With HSE06+D3, we obtain for Ag2SnSeS2 in Cmc2_1 a volume per atom of 24.6 Å³/atom. With ensemble Monte Carlo (on r2SCAN's valleys corrected by HSE06), we obtain for zinc orthosilicate phase III an electron drift velocity reduction from E_peak to 2E_peak of 27 %, an electron peak velocity v_peak of 2.33 10⁷ cm/s, a field E at which electron v_d reaches 90% of v_max of 500 kV/cm, a μ_e along the field (Monte Carlo) of 110 cm²/(V s), an electric field at peak electron drift velocity of 650 kV/cm and an average carrier energy for electrons under a 300 kV/cm applied field of 0.093 eV.